DFT results

DFT-PBEsol predicts that HfTaTi2Si4 [Pmmm] has a formation energy of -0.50 eV/atom.
DFT-PBEsol predicts that ZrSi5C6 [P3m1] has a formation energy of -0.13 eV/atom.